DFT results

According to r2SCAN+U, spinel nickel germanate has a net spin moment of 0.00 μB per atom.

At the r2SCAN+D4 level, Td-molybdenum ditelluride(001) surface shows a surface energy σ of 0.15 J/m^2.

At the HSE06 level, Er2 Ge1 O5 (space group C2/c) (remark: 4f levels left out) shows a computed bandgap of 5.72 eV.

According to PBEsol, thorium disilicide(112) surface (space group I4₁/amd) has an electron work function of 3.89 eV.